Calculated properties

* Si (space group Fd-3m), Ga on Si's site at the perfect screw dislocation, Burgers vector 1/2⟨110⟩, line along ⟨110⟩, core structure: glide set, reconstructed with a double period, one defect per 15.4 Å of line: DFT-r2SCAN nearest-neighbour distance of Ga in the bulk, charge state -1 2.38 Å, q_Löwdin(Ga), bulk, defect charge -1 -0.26 e
* SiC (space group #186), Ga_Si at the Si core of the basal-plane 90° Shockley partial dislocation, 4H polytype, Burgers vector 1/3⟨1-100⟩, line along ⟨11-20⟩, glide plane (0001), core structure: glide set, with the single-period reconstruction, one defect per 12.3 Å of line: DFT-r2SCAN nearest-neighbour distance of Ga in the bulk, charge state -1 2.00 Å, q_Löwdin(Ga), bulk, defect charge -1 0.53 e
* Al (space group #225), substitutional Ga (Al site) at the 1/2⟨110⟩ dislocation of 60° character, Burgers vector b = 1/2⟨110⟩, ξ = ⟨110⟩, glide on (111), linear defect density of 1 per 8.5 Å: DFT-PBEsol distance between Ga and its closest neighboring atom in the bulk 2.85 Å, Löwdin atomic charge on Ga (bulk) -0.24 e